Calculations on Ru_3 cluster on Si(100)-(2×1) with H on both dimer atoms, one apiece (lowest form found, including any reaction with the surface) with r2SCAN+rVV10 (remark: an atom lies within the surface; the lowest form lies wholly beneath the top layer; it reacts with the surface, and a lower structure may well be missing) yield a shortest distance to a surface Si atom of 2.37 Å and a μ_spin(cluster), Hirshfeld of 0.0 Bohr magnetons.

Calculations on an isolated Ag adatom at the A-type step (square microfacet) of Pt(111) with RPBE (remark: the same calculation in r2SCAN+rVV10 missed its lab check on barriers) yield an energy barrier for adatom hops across the upper terrace of 0.095 eV, an energy barrier for hops parallel to the step, at its lower edge of 0.301 eV, a step-descent barrier by hopping, from the upper step edge of 0.145 eV and an Ehrlich-Schwoebel (ES) barrier, hopping mechanism, as descent saddle minus terrace saddle of -0.011 eV.

Calculations on an O atom (bonded to 2 In, 1 Ga and 1 Zn; 2.22 Å from the defect) at an O vacancy with one H 4.0 Å away (charge -1; as H on metal; the missing O was bonded to 2 In and 2 Zn; the metals nearest to the vacant site are Ga at 1.6 Å, In at 1.6 Å, Zn at 2.1 Å, Ga at 3.2 Å and Zn at 3.4 Å) in In-Ga-Zn oxide (amorphous, 3:1:1 metal atomic ratio) with LAK on r2SCAN geometries (remark: such values missed their lab check; a learned potential made the glass; it may ionize in a larger cell; metals trap two of the electrons, and in HSE06 such forms are almost never as stable as charge +1) yield a ¹⁷O C_Q of 2.40 MHz.

With RPBE//rev-vdW-DF2, we obtain for the reaction Co(tmeda)Cl2* → CoCl2* + tmeda* on Co/Si-terminated CoSi(100) precovered with 10.2 H per nm² (1.56 nm² cell, tmeda: tetramethylethylenediamine) (remark: the barrier may be too high, as the path starts above the reactants' lowest state; only an estimate, as no saddle converged; the top lies below the separated reactants or products) an apparent activation energy relative to the gas-phase reactant of 0.70 eV.

Calculations on the first transition state in the aqueous cleavage of the Sn-O bond of Sn(OH)3-OIn(OH)2(H2O) (a cluster model of an oxide of In, Ga, Zn or Sn, such as IGZO or ITO) by F⁻ (3 further explicit waters, etchant at 1 mol/L, a path on which the metal first binds the new group; at this point: Sn-F forms) with ωB97M-V/SMD//B3LYP-D4 yield a WBI(Sn–O_leaving) of 0.47 and a Sn-F WBO (bond being formed) of 0.05.

With LAK on r2SCAN geometries, we obtain for Mg-doped AlAs (F-43m, 6.25% of Al sites substituted, 1.4×10²¹ cm⁻³) (periodic array of neutral dopants, at the undoped r2SCAN lattice, no spin-orbit coupling) (remark: not checked against measurements) a root-mean-square matrix element for hole scattering by dopants, multiplied by the cell volume, at wavevector transfer 0.78 Å⁻¹ and 0.18 eV from the band edge of 73 eV Å³.

With r2SCAN molecular dynamics, we obtain for a struck W lattice atom in WSe2 (2H polytype, bonded to 6 Se, 150-atom cell at 0 K, at r2SCAN+rVV10's lattice, kicked along [-1 0.52 0.48 0.11], 36° from pointing at a bonded neighbour, on a line that passes 0.9 Å from the W atom 3.2 Å ahead) (remark: not checked against measurements; from the kinematics of one head-on collision with a free atom) an E_min of Xe ions to transfer Ed (any surviving defect) of 50.5 eV and a threshold electron energy for any lasting knock-on damage of 1600 keV.

Calculations on the reaction NH3(g) → NH2* + H* (dissociative adsorption; NH2 goes to the Ga atom and H to the P atom) at two bonded surface atoms (bare Ga and bare P) on clean GaP(110) (1.25 nm² cell) with HSE06-D3(BJ)//r2SCAN+rVV10 (remark: r2SCAN+rVV10 missed its lab check on barriers) yield a transition-state energy above the adsorbed reactants of 2.05 eV, a TS energy relative to isolated reactants of 0.59 eV and a barrier ΔE‡ to the back reaction of 1.10 eV.